Calculated properties

Formula	Space group	Case	Theory	Remark	Result
Zr3SnS8	P-3m1, #164	two-dimensional structure, 2 layers	PBE+D3(BJ)	doubtful	DOS near E_F (about ±0.2 eV) 0.068 states/eV per atom
MgSb2(010)	P21/m, #11	10.1 Å film	DFT-PBEsol	-	DOS near E_F (about ±0.2 eV) 0.540 states/eV per atom
ordered PtS0.5Te0.5	R3m, #160	two-dimensional structure, 2 layers	DFT-PBE	-	DOS near E_F (about ±0.2 eV) 0.517 states/eV per atom
MoP	P-6m2	-	DFT-PBE	-	DOS near E_F (about ±0.2 eV) 0.383 states/eV per atom; mean Fermi velocity ⟨v_F⟩ 6.292 10⁵ m/s
MnTiS2Br2	Pmm2	sheet, 1 layer	DFT (LDA)	-	DOS near E_F (about ±0.2 eV) 0.509 states/eV per atom; near-E_F spin polarization 35.56 %; largest atomic spin magnetic moment 4.190 μ_B
PtCoO2(11-20)	R-3m, #166	5.6 Å film	DFT-r2SCAN	-	DOS near E_F (about ±0.2 eV) 0.369 states/eV per atom
BeNi	Pm-3m	(110) surface, 9.1 Å film	DFT-PBEsol	-	DOS near E_F (about ±0.2 eV) 0.412 states/eV per atom
TaTiSi2	R-3m, #166	-	DFT-PBE	-	DOS near E_F (about ±0.2 eV) 0.597 states/eV per atom; mean Fermi velocity ⟨v_F⟩ 4.070 10⁵ m/s